Within LAK ΔSCF on r2SCAN geometries, a Ga atom (neighbours O at 1.83, 1.89, 1.94 and 2.31 Å; H at 1.61 Å; nearest metal Ga at 2.90 Å; 1.61 Å from the defect) at interstitial H (charge -1; as H on metal; nearest metals Ga at 1.6 Å, Zn at 1.7 Å, Ga at 2.5 Å, Ga at 3.0 Å and In at 3.0 Å) in amorphous phase of In-Ga-Zn-O with 2:3:1 cation stoichiometry (remark: not checked against measurements; a learned potential made the glass; usually not the lowest form at this charge; includes a lasting rearrangement of the glass; without the cell's charged background, about 0.2 eV higher per unit of positive charge) is found to have a Ga 2p chemical shift in binding energy, referenced to the average of all Ga sites in the defect-free film of -0.44 eV.
A Ga atom (bonded to 4 O at 1.83 to 1.89 Å; 0.5 Å into the amorphous InGaZn4O7 from the interface) in a stack of bilayer of a-HfO2 on top of a-InGaZn4O7 was studied in PBEsol ΔSCF on HSE06 geometries (remark: atoms' shifts narrowly missed their lab check; one small model of the interface), where its Ga 2p chemical shift from the average binding energy in the bulk-like region of the amorphous InGaZn4O7 equals -0.18 eV, its Ga 2p binding energy shift without final-state screening, measured from the average line inside the amorphous InGaZn4O7 equals -0.17 eV and its final-state contribution to the Ga 2p core-level shift relative to the mean line inside the amorphous InGaZn4O7 equals -0.01 eV.
Within r2SCAN ΔSCF, a pair made of Al substituting for Ga and a Ga vacancy in indium gallium zinc oxide (InGaZnO4) (space group #10) (Ga and Zn ordered in rows, charge -3, atom: Ga with 5 O at 1.87 to 2.02 Å, 3.0 Å from the defect) (remark: such values missed their lab check, which had only other elements) is found to have a binding-energy shift of the Ga 2p photoemission peak from its position in the defect-free material of -1.38 eV, an initial-state contribution to the Ga 2p core-level shift relative to the perfect crystal of -1.38 eV and a screening contribution to the Ga 2p binding-energy shift with respect to the pristine crystal of 0.00 eV.
Within LAK ΔSCF on r2SCAN geometries, a Ga atom (neighbours O at 1.83, 1.84 and 1.91 Å; H at 1.57 Å; nearest metal Ga at 2.98 Å; 1.57 Å from the defect) at an O vacancy holding one H (charge -1; as H on metal; the missing O was bonded to 2 In and 1 Ga; nearest metals In at 1.7 Å, In at 1.8 Å, In at 2.1 Å, In at 3.0 Å and In at 3.6 Å) in amorphous phase of In-Ga-Zn-O with 4:1:1 cation stoichiometry (remark: not checked against measurements; a learned potential made the glass; it may ionize in a larger cell; metals trap two of the electrons, and in HSE06 such forms are almost never as stable as charge +1; without the cell's charged background, about 0.2 eV higher per unit of positive charge) is found to have a Ga 2p chemical shift in binding energy, referenced to the average of all Ga sites in the defect-free film of -0.23 eV.
Within HSE06 ΔSCF on r2SCAN geometries, a Ga atom (neighbours O at 1.81, 1.84, 1.93 and 2.14 Å; H at 1.72 Å; nearest metal Ga at 2.78 Å; 1.72 Å from the defect) at an O vacancy holding one H (charge +1; as H on metal; the missing O was bonded to 4 Ga; nearest metals Ga at 1.8 Å, Ga at 2.0 Å, Ga at 2.2 Å, Ga at 2.2 Å and Ga at 3.3 Å) in amorphous indium gallium oxide with an atomic In:Ga ratio of 1:2 (remark: not checked against measurements; a learned potential made the glass; without the cell's charged background, about 0.2 eV higher per unit of positive charge) is found to have a Ga 2p chemical shift in binding energy, referenced to the average of all Ga sites in the defect-free film of 0.03 eV.
Within LAK ΔSCF on r2SCAN geometries, a Ga atom (with a share of the trapped electrons; neighbours O at 1.91, 1.92 and 1.96 Å; nearest metal Zn at 2.49 Å; 1.54 Å from the defect) at an O vacancy holding one H (charge -1; as H on metal; the missing O was bonded to 1 Ga and 2 Zn; nearest metals Ga at 1.5 Å, Zn at 1.7 Å, Zn at 1.8 Å, Zn at 2.7 Å and Ga at 3.3 Å) in amorphous phase of In-Ga-Zn-O with 1:3:6 cation stoichiometry (remark: not checked against measurements; a learned potential made the glass; metals trap two of the electrons, and in HSE06 such forms are almost never as stable as charge +1; without the cell's charged background, about 0.2 eV higher per unit of positive charge) is found to have a Ga 2p chemical shift in binding energy, referenced to the average of all Ga sites in the defect-free film of -0.45 eV.
A Ga atom (neighbours O at 1.86, 1.88, 1.90, 1.98 and 1.98 Å; nearest metal Ga at 2.88 Å; 3.92 Å from the defect) at an O vacancy (charge +2; the missing O was bonded to 2 In and 1 Ga; nearest metals In at 2.1 Å, In at 2.7 Å, Ga at 3.0 Å, Ga at 3.1 Å and Ga at 3.2 Å) in amorphous indium gallium oxide with an atomic In:Ga ratio of 1:1 was studied in LAK ΔSCF on r2SCAN geometries (remark: not checked against measurements; a learned potential made the glass; includes a lasting rearrangement of the glass; without the cell's charged background, about 0.2 eV higher per unit of positive charge), where its Ga 2p chemical shift in binding energy, referenced to the average of all Ga sites in the defect-free film equals -0.38 eV.
Within HSE06 ΔSCF on r2SCAN geometries, a Ga atom (neighbours O at 1.82, 1.83, 1.84 and 1.89 Å; nearest metal Ga at 3.04 Å) in amorphous phase of In-Ga-Zn-O with 4:2:3 cation stoichiometry (defect-free, melt-quenched sample 4) (remark: not checked against measurements; a learned potential made the glass) is found to have a Ga 2p chemical shift in binding energy, referenced to the average of all Ga sites in the defect-free film of -0.10 eV.